GGA-PBEsol run on BiSbSeTe2, Se_Sb^{0} in a sheet, 20-atom cell finished: calculated max. energy gap near E_F = 0.219 eV, calculated highest occupied to lowest unoccupied eigenvalue gap = 0.000 eV
GGA-PBEsol run on GaAlAsSb (R3m) finished: calculated max. energy gap near E_F = 0.414 eV, calculated highest occupied to lowest unoccupied eigenvalue gap = 0.414 eV
PBEsol+U run on HfGeZrTiO8 (Pm), N substituting for O (next to 1 Hf and 2 Ti), 6.25% N finished: calculated max. energy gap near E_F = 1.087 eV, calculated highest occupied to lowest unoccupied eigenvalue gap = 0.492 eV
PBE0@PBE run on alpha-quartz silicon dioxide, V_O^{0}, 27-atom cell finished: calculated max. energy gap near E_F = 7.718 eV, calculated highest occupied to lowest unoccupied eigenvalue gap = 7.718 eV; vs experimental value: undoped SiO2 (quartz, P3121): band gap 9.0 eV (approximate)
GGA-PBEsol run on ordered Sn0.5Ge0.5Se2 (I-4) finished: calculated max. energy gap near E_F = 1.149 eV, calculated highest occupied to lowest unoccupied eigenvalue gap = 1.149 eV
HSE06 run on ordered AlSe0.75S0.25 (P3m1), Cd_Al (site 1 of 4), 1 in 16 finished: calculated max. energy gap near E_F = 1.450 eV, calculated highest occupied to lowest unoccupied eigenvalue gap = 0.000 eV, net magnetic moment of the simulation cell (spin only) = 0.973 Bohr magnetons, largest local magnetic moment (spin contribution) = 0.082 Bohr magnetons
GGA-PBE run on CsLaS2 (R-3m) finished: calculated max. energy gap near E_F = 2.513 eV, calculated highest occupied to lowest unoccupied eigenvalue gap = 2.513 eV
HSE06@PBE run on InGa3Te2Se2 (P3m1) finished: calculated max. energy gap near E_F = 0.966 eV, calculated highest occupied to lowest unoccupied eigenvalue gap = 0.966 eV
HSE06 run on ScLuAl2O6 (P-3m1), F_O (site 1 of 3), 1 in 18 finished: calculated max. energy gap near E_F = 5.255 eV, calculated highest occupied to lowest unoccupied eigenvalue gap = 0.000 eV, net magnetic moment of the simulation cell (spin only) = 0.985 Bohr magnetons, largest local magnetic moment (spin contribution) = 0.189 Bohr magnetons
LDA run on ordered Ge1.5Si1.5N4 (P-6) finished: calculated max. energy gap near E_F = 3.422 eV, calculated highest occupied to lowest unoccupied eigenvalue gap = 3.422 eV
r²SCAN+rVV10 run on BaSrTi2O6 (P4mm), Pb substituting for Sr, 1 in 4 finished: calculated max. energy gap near E_F = 2.248 eV, calculated highest occupied to lowest unoccupied eigenvalue gap = 2.248 eV; vs experimental value: Ba0.5Sr0.5TiO3 (alloy, Pm-3m): optical gap 3.96 eV (film)
B3LYP run on TiO2 (Fd-3m) finished: calculated max. energy gap near E_F = 5.159 eV, calculated highest occupied to lowest unoccupied eigenvalue gap = 5.159 eV; vs experimental value: TiO2 (phase not stated): band gap 3.2 eV (bulk)